DFT results

crystal & system & method & ΔS(298 K, 1 bar) relative to separated reactants [J/(mol K)] & total Hirshfeld charge of the reactant 1 fragment [e] \\
\hline
the reactant complex of the gas-phase oxidative addition Cu(acac) + NH3 → CuH(acac)(NH2) & singlet; acac: acetylacetonate & ωB97X-D3(BJ) & -127.1 & -0.19 \\